Simulation summary

formula  space group  theory  a-axis lattice constant [Å]  unit-cell parameter c [Å]
W5B21  P63/m, hexagonal  r²SCAN0  8.931  6.311